Calculated properties

- Y3ScO6 (space group R-3), Au substituting for Sc (site 1 of 2), 1 in 4: DD-PBE0 (remark: doubtful) theoretical largest energy gap near the Fermi level 3.265 eV
- In₃Se(10-10) slab (space group R-3m), 5.7 Å film: GGA-PBEsol surface energy γ 0.43 J m-2
- Hf₂FePtSb₂ (space group I-42d): HSE06 (remark: doubtful) m_h* (harmonic average over directions) 1.047 m0
- Ca₃N (space group P6₃/mcm): HISS density of states within about 0.4 eV of the Fermi energy 0.375 states/eV per atom
- Pd₈SnAs₂ (space group P-1), palladium-site cadmium (13-fold site), 1 in 24: HSE06 density of states within about 0.4 eV of the Fermi energy 0.264 states/eV per atom
- TiTa₅(100) slab (space group P2₁/m), 10.7 Å film: HSE06 (remark: doubtful: it includes the strain energy of another functional's geometry) surface energy γ 2.91 J m-2
- Hf₆PtIn₂ (space group P-62m), neutral indium on the hafnium site (14-fold site), 27-atom cell, from the pure elements: OFR2 (remark: doubtful: it includes the strain energy of another functional's geometry) formation energy 0.26 eV
- Hg4SSe3 (space group Pmn21), Cl substituting for Se (site 1 of 2), 1 in 12: vdW-DF2 theoretical occupied-unoccupied gap 0.000 eV